Simulation summary

Within PBEsol on rescaled r2SCAN geometries, a free-standing 1.95 nm diameter [100] nanowire of molybdenum in Im$\bar{3}$m (60 atoms per repeat, 300 K, current along the wire) (remark: not checked against measurements) is found to have a ballistic conductance (Fermi level shifted by -0.2 eV) of 34.8 G₀, a ballistic conductance (Fermi level shifted by -0.1 eV) of 36.0 G₀, a ballistic conductance (Fermi level shifted by +0.1 eV) of 32.5 G₀ and a ballistic conductance (Fermi level shifted by +0.2 eV) of 37.5 G₀.
Within PBEsol on rescaled r2SCAN geometries, a free-standing 0.77 nm diameter [111] nanowire of AlSc in Pm$\bar{3}$m (14 atoms per repeat, as Al7Sc7, 300 K, current along the wire) (remark: not checked against measurements; partly reconstructed from the ideal cut; very sensitive to the Fermi level) is found to have a ballistic conductance (Fermi level shifted by -0.2 eV) of 4.63 G₀, a ballistic conductance (Fermi level shifted by -0.1 eV) of 4.32 G₀, a ballistic conductance (Fermi level shifted by +0.1 eV) of 2.29 G₀ and a ballistic conductance (Fermi level shifted by +0.2 eV) of 2.16 G₀.
Within DFT-r2SCAN, a free-standing 0.82 nm diameter [10-10] nanowire of TaSi2 in P6222 (30 atoms per repeat, as Ta10Si20, 300 K, current along the wire) (remark: not checked against measurements) is found to have a ballistic conductance (Fermi level shifted by -0.2 eV) of 3.03 G₀, a ballistic conductance (Fermi level shifted by -0.1 eV) of 3.34 G₀, a ballistic conductance (Fermi level shifted by +0.1 eV) of 2.98 G₀ and a ballistic conductance (Fermi level shifted by +0.2 eV) of 3.46 G₀.
A free-standing 0.87 nm diameter [110] nanowire of cobalt in Fm$\bar{3}$m (14 atoms per repeat, 300 K, current along the wire) was studied in DFT-PBEsol (remark: not checked against measurements; a lower magnetic state may have been missed), where its ballistic conductance (Fermi level shifted by -0.2 eV) equals 12.3 G₀, its ballistic conductance (Fermi level shifted by -0.1 eV) equals 11.3 G₀, its ballistic conductance (Fermi level shifted by +0.1 eV) equals 10.5 G₀ and its ballistic conductance (Fermi level shifted by +0.2 eV) equals 11.9 G₀.
A free-standing 0.76 nm diameter [100] nanowire of AlCu$_{3}$ in Pmmn (with the a axis shorter than b, 16 atoms per repeat, as Al4Cu12, 300 K, current along the wire) was studied in RPBE on rescaled r2SCAN geometries (remark: not checked against measurements), where its ballistic conductance (Fermi level shifted by -0.2 eV) equals 8.29 G₀, its ballistic conductance (Fermi level shifted by -0.1 eV) equals 6.55 G₀, its ballistic conductance (Fermi level shifted by +0.1 eV) equals 6.31 G₀ and its ballistic conductance (Fermi level shifted by +0.2 eV) equals 6.05 G₀.
A free-standing 2.04 nm diameter [100] nanowire of iridium in Fm$\bar{3}$m (88 atoms per repeat, 300 K, current along the wire) was studied in DFT-r2SCAN (remark: not checked against measurements), where its ballistic conductance (Fermi level shifted by -0.2 eV) equals 35.1 G₀, its ballistic conductance (Fermi level shifted by -0.1 eV) equals 34.7 G₀, its ballistic conductance (Fermi level shifted by +0.1 eV) equals 31.1 G₀ and its ballistic conductance (Fermi level shifted by +0.2 eV) equals 37.7 G₀.
A free-standing 0.64 nm diameter [2-1-10] nanowire of Re in P63/mmc (6 atoms per repeat, 300 K, current along the wire) was studied in RPBE on rescaled r2SCAN geometries (remark: not checked against measurements), where its ballistic conductance (Fermi level shifted by -0.2 eV) equals 5.19 G₀, its ballistic conductance (Fermi level shifted by -0.1 eV) equals 5.02 G₀, its ballistic conductance (Fermi level shifted by +0.1 eV) equals 5.42 G₀ and its ballistic conductance (Fermi level shifted by +0.2 eV) equals 5.06 G₀.
A free-standing 0.94 nm diameter [100] nanowire of platinum dialuminide in Fm$\bar{3}$m (24 atoms per repeat, as Al16Pt8, 300 K, current along the wire) was studied in RPBE on rescaled r2SCAN geometries (remark: not checked against measurements), where its ballistic conductance equals 5.27 G₀, its ballistic conductance per cross-sectional area equals 0.572 ×10¹⁵ S/m², its ratio to the bulk's ballistic conductance per area equals 0.636 and its ratio to the bulk's conductivity (at the same constant relaxation time) equals 0.405.
Within RPBE on rescaled r2SCAN geometries, a free-standing 0.62 nm diameter [10-10] nanowire of ditantalum nitride in P$\bar{3}$m1 (12 atoms per repeat, as Ta8N4, 300 K, current along the wire) (remark: not checked against measurements; very sensitive to the Fermi level) is found to have a ballistic conductance (Fermi level shifted by -0.2 eV) of 1.79 G₀, a ballistic conductance (Fermi level shifted by -0.1 eV) of 1.80 G₀, a ballistic conductance (Fermi level shifted by +0.1 eV) of 3.04 G₀ and a ballistic conductance (Fermi level shifted by +0.2 eV) of 3.97 G₀.
Within r2SCAN on rescaled PBEsol geometries, a free-standing 0.56 nm diameter [111] nanowire of nickel in Fm$\bar{3}$m (14 atoms per repeat, 300 K, current along the wire) (remark: not checked against measurements; a lower magnetic state may have been missed; very sensitive to the Fermi level) is found to have a ballistic conductance (Fermi level shifted by -0.2 eV) of 1.69 G₀, a ballistic conductance (Fermi level shifted by -0.1 eV) of 1.40 G₀, a ballistic conductance (Fermi level shifted by +0.1 eV) of 3.02 G₀ and a ballistic conductance (Fermi level shifted by +0.2 eV) of 3.05 G₀.
Within RPBE on rescaled r2SCAN geometries, a free-standing 0.42 nm diameter [100] nanowire of zirconium disilicide in Cmcm (3 atoms per repeat, as ZrSi2, 300 K, current along the wire) (remark: not checked against measurements; another spin state competes) is found to have a ballistic conductance (Fermi level shifted by -0.2 eV) of 1.75 G₀, a ballistic conductance (Fermi level shifted by -0.1 eV) of 1.49 G₀, a ballistic conductance (Fermi level shifted by +0.1 eV) of 1.82 G₀ and a ballistic conductance (Fermi level shifted by +0.2 eV) of 2.27 G₀.
Within PBEsol on rescaled r2SCAN geometries, a free-standing 0.47 nm diameter [100] nanowire of Al$_{3}$Os$_{2}$ in I4/mmm (4 atoms per repeat, as Al2Os2, 300 K, current along the wire) (remark: not checked against measurements; the relaxation wasn't fully converged) is found to have a ballistic conductance (Fermi level shifted by -0.2 eV) of 3.12 G₀, a ballistic conductance (Fermi level shifted by -0.1 eV) of 3.23 G₀, a ballistic conductance (Fermi level shifted by +0.1 eV) of 3.31 G₀ and a ballistic conductance (Fermi level shifted by +0.2 eV) of 3.64 G₀.
Within PBEsol + non-self-consistent spin-orbit coupling on rescaled r2SCAN geometries, a free-standing 0.48 nm diameter [0001] nanowire of NbSi2 in P6222 (8 atoms per repeat, as Nb3Si5, 300 K, current along the wire) (remark: not checked against measurements; partly reconstructed from the ideal cut; very sensitive to the Fermi level) is found to have a ballistic conductance (Fermi level shifted by -0.2 eV) of 0.808 G₀, a ballistic conductance (Fermi level shifted by -0.1 eV) of 0.995 G₀, a ballistic conductance (Fermi level shifted by +0.1 eV) of 1.73 G₀ and a ballistic conductance (Fermi level shifted by +0.2 eV) of 2.79 G₀.